When C<sub>2</sub>H<sub>3</sub>P (Cmc2<sub>1</sub>, no. 36) (at p = 3 GPa) is calculated with vdW-DF3-opt2 (remark: without LO-TO splitting), the top zone-centre optical mode is 2924 cm⁻¹. When Hf<sub>2</sub>AuAl (I4/mmm, no. 139) is calculated with SCAN+rVV10, the electronic DOS in a window of about ±0.2 eV centered on the Fermi energy is 0.808 states/eV per atom and the Fermi-surface average of v<sub>F</sub> is 4.555 10⁵ m/s.